Simulation summary

Hf₀.₅Zr₀.₅O₂ (polar orthorhombic, No. 29) doped with La and Nb on 12.5% and 12.5% of the cation sites respectively, stress-free, single Hf₁₂Zr₁₂La₄Nb₄O₆₄ special quasirandom structure, collective polarization reversal through the nonpolar tetragonal intermediate / HSE06 on r²SCAN+rVV10 geometries (remark: not checked against measurements) / energy barrier to polarisation reversal, ΔE_b: 4.7 meV per formula unit
wurtzite GaN with La on 33.3% of the cation sites, (0001) film at +1% biaxial strain, one quasi-random Ga32La16N48 cell, uniform polarization reversal through the layered hexagonal structure / LDA (remark: not checked against measurements) / energy barrier to polarisation reversal, ΔE_b: 305.4 meV per formula unit / relative energy of the reversed state (initial state = 0, dopants not redistributed): 3.5 meV per formula unit / spontaneous polarisation along c, taken as half the switched charge: 108.5 μC/cm²
polar orthorhombic (Pca21) HfO2 with Ba on 3.12% of the cation sites and compensating vacancies on 1.56% of the O sites, (001) film at 0% biaxial strain, one quasi-random Hf31BaO63 cell, uniform polarization reversal with oxygen crossing the cation planes, through Pbcm / HSE06 on r²SCAN+rVV10 geometries (remark: not checked against measurements) / energy barrier to polarisation reversal, ΔE_b: 185.9 meV per formula unit
w-AlN:In with In at 50% of cation sites, zero stress, single Al₂₄In₂₄N₄₈ SQS, lowest-energy unconstrained switching path found, 48 f.u. reversed / r²SCAN+rVV10 (remark: not checked against measurements) / energy barrier to polarisation reversal, ΔE_b: 95.4 meV per formula unit